## (110)-oriented α-PdCl2, ligand transfer Cl* + Zn(C2H5)2 → C2H5* + ZnCl(C2H5), which hands C2H5 to a top Pd atom (originally bonded to 4 Cl), 1.55 nm² supercell
r2SCAN+rVV10 results
Bader charge of the reacting Pd atom at the transition state: 0.65 e
Bader charge of the reacting Cl atom at the transition state: -0.47 e
Bader charge of the reacting Zn atom at the transition state: 0.82 e
Bader charge of the reacting C atom at the transition state: -0.31 e